Crystal	Functional	Nearest-neighbour Al_ads–Ru_surf distance [angstrom]	Adsorbate Al–C bond length [angstrom]	Adsorbate C–H bond length [angstrom]
Al(CH3) adsorbed on Ru(0001)	rev-vdW-DF2	2.56	1.96	1.10